We ran optB88-vdW//r2SCAN+rVV10 on tetrakis(dimethylamido)hafnium adsorbed on a full inhibitor layer of hexafluoroacetylacetone (enol) (bound by Hhfac + NH2* → C5HO2F6* + NH3; 1.7 per nm²) on a-Si3N4 with an areal density of 4.3 per nm² for NH2 and 4.3 per nm² for NH (cell footprint 1.16 nm²) (remark: not checked against measurements; one patch of a glass that a learned potential made; the slab has a lower form) and found that its molecular adsorption energy (negative if bound) is -0.99 eV.
We ran HSE06 at r2SCAN's lattice on a lithium–lithium defect pair (Li_i–Li_Ga) in gallium nitride (charge -1, Cs symmetry, local vibrational mode: the 3rd highest of 9 found about its light atoms, mostly of atoms other than the defect's Li and Li, in a phonon gap) (remark: its lab check passed, but had no case like this; further local modes may be missing) and found that its harmonic wavenumber is 515 1/cm.
When the gas-phase dissociation W(NtBu)⁺ → W + NtBu⁺ (rearranged) is calculated with ωB97M-V//ωB97X-D3(BJ) (remark: not checked against measurements; unsure, as CCSD(T) disagrees; a ground state's spin is unsure), the D(0 K) is 4.63 eV.
When a free-standing (101) film of 6 cation layers cut from tetragonal (P42/nmc) HfO2 (indexed on a 3.6 × 3.6 × 5.2 Å cell, bare, doped with 1 La for Hf and 1 F for O per 45 Å² cell, dopants in the outermost cation layer) is calculated with one-shot HSE06 on r2SCAN+rVV10 orbitals and geometries (remark: not checked against measurements; the doped film is only metastable), the solution energy (taking up hexagonal La2O3 and HF and giving off monoclinic HfO2 and H2O) is -2.865 eV per La.
We ran binary-encounter-Bethe (BEB) theory on Hartree-Fock orbitals with an ωB97M-V threshold on gaseous ZnCl(StBu) (name: (tert-butanethiolato)chlorozinc) (remark: not checked against measurements) and found that its electron-impact TICS at 70 eV is 19.4 Å², its electron-impact TICS at 100 eV is 18.9 Å², its electron-impact TICS at 200 eV is 15.0 Å², its electron-impact TICS at 500 eV is 8.99 Å² and its electron-impact TICS at 1000 eV is 5.53 Å².
When polar o-HfO2 with 6.25% of the cations replaced by Mn and 3.12% of the O sites left vacant as compensation (zero stress, single Hf30Mn2O62 SQS, homogeneous polarization switching via the tetragonal phase) is calculated with GGA-PBEsol (remark: not checked against measurements), the ferroelectric switching barrier is 56.4 meV per formula unit, the E_reversed − E_initial (dopants fixed in place) is 21.0 meV per formula unit and the spontaneous polarization Ps (half the switched charge along c) is 46.8 μC cm⁻².
When wurtzite GaN co-doped with Ca (33.3% of cation sites) and Nb (16.7% of cation sites) (stress-free, Ga24Ca16Nb8N48 SQS supercell, one configuration) is calculated with GGA-PBEsol (remark: not checked against measurements; functionals disagree widely), the k_t² is 7.7 %.
When BaNi2Ge2 [I4/mmm] (r2SCAN structure) is calculated with r2SCAN+SOC, the average carrier speed at the Fermi level is 5.84 ×10⁵ m/s.